* HfZrNb2O8 (Pm): DFT-PBE V/N 12.5 Å³ per atom